When As₂GaIn₂P [I4̄m2] is calculated with PBEsol, the lowest zone-centre optic mode frequency (negative when imaginary) is 55.71 cm⁻¹. We ran rVV10 on C₅H₅BrIN [P2₁/m] and found that its lowest zone-centre optic mode frequency (negative when imaginary) is 21.70 cm⁻¹. When SrFe2O4 [Imma] is calculated with SevenNet-l3i5 (machine-learned potential), the lowest zone-centre optic mode frequency (negative when imaginary) is -66.42 cm⁻¹. We ran rVV10 on C₃H₆Cl₆Si₃ [P1̄] (at 2 GPa) and found that its lowest zone-centre optic mode frequency (negative when imaginary) is 57.73 cm⁻¹. We ran PET-OMat-S (machine-learned potential) on BeNa2GeS4 [I-4] and found that its lowest zone-centre optic mode frequency (negative when imaginary) is 86.48 cm⁻¹. We ran r2SCAN on LaMgNi₂P₂ [P3̄m1] and found that its lowest zone-centre optic mode frequency (negative when imaginary) is 110.5 cm⁻¹. When Ba3CdO4 [Cmmm] is calculated with PBEsol, the lowest zone-centre optic mode frequency (negative when imaginary) is -119.8 cm⁻¹, the average electronic part of the relative permittivity is 4.818 and the mean long-wavelength refractive index is 2.195. We ran PBEsol on Au₄MnTe₄ [I4̄2m] and found that its lowest zone-centre optic mode frequency (negative when imaginary) is 15.80 cm⁻¹. We ran optB88-vdW on AuPb [P6₃/mmc] and found that its lowest zone-centre optic mode frequency (negative when imaginary) is 55.00 cm⁻¹. We ran PET-OMat-S (machine-learned potential) on Al₄Co₅Ge [P4/mmm] and found that its lowest zone-centre optic mode frequency (negative when imaginary) is 86.97 cm⁻¹. We ran r2SCAN on CdS₄Te₂Zn₅ [R3] and found that its lowest zone-centre optic mode frequency (negative when imaginary) is 53.50 cm⁻¹. We ran PET-OMAD-S (machine-learned potential) on Ag2Si3 [P63/mmc] and found that its lowest zone-centre optic mode frequency (negative when imaginary) is 10.54 cm⁻¹. We ran r²SCAN+D3(BJ) on C₂₀H₁₀N₂ [P1̄] (at 2 GPa) and found that its lowest zone-centre optic mode frequency (negative when imaginary) is 53.42 cm⁻¹. We ran r2SCAN on AgGe₃Sr [I4mm] and found that its lowest zone-centre optic mode frequency (negative when imaginary) is 72.30 cm⁻¹. When Ag₂Cu₄Pt [Imm2] is calculated with PET-OMAD-S (machine-learned potential), the lowest zone-centre optic mode frequency (negative when imaginary) is 52.20 cm⁻¹. When CH₃N₃O₂Se [P1̄] (at 6 GPa) is calculated with r²SCAN+D3(BJ), the lowest zone-centre optic mode frequency (negative when imaginary) is 57.97 cm⁻¹. We ran BEEF-vdW on RhTa [P4/mmm] and found that its lowest zone-centre optic mode frequency (negative when imaginary) is 134.1 cm⁻¹. We ran SevenNet-l3i5 (machine-learned potential) on AgB₂F₈Pd [P3̄m1] and found that its lowest zone-centre optic mode frequency (negative when imaginary) is -54.16 cm⁻¹. We ran SevenNet-0 (machine-learned potential) on La₂Ni₉Sc [R3̄m] and found that its lowest zone-centre optic mode frequency (negative when imaginary) is 70.09 cm⁻¹. We ran PET-OMat-S (machine-learned potential) on Co₃Pd₂V [C2/m] and found that its lowest zone-centre optic mode frequency (negative when imaginary) is 115.0 cm⁻¹. When Ca3BeN2O [P4/mmm] is calculated with MACE-MPA-0 (machine-learned potential), the lowest zone-centre optic mode frequency (negative when imaginary) is 125.6 cm⁻¹. We ran PBEsol on Hf2MnIn [P4/mmm] and found that its lowest zone-centre optic mode frequency (negative when imaginary) is 70.62 cm⁻¹. We ran PET-OMAD-S (machine-learned potential) on Sr4CaHg [P4/mmm] and found that its lowest zone-centre optic mode frequency (negative when imaginary) is 35.32 cm⁻¹. When YbHOSe [P21/m] is calculated with PBEsol, the lowest zone-centre optic mode frequency (negative when imaginary) is 71.73 cm⁻¹, the average electronic part of the relative permittivity is 5.723 and the mean long-wavelength refractive index is 2.392.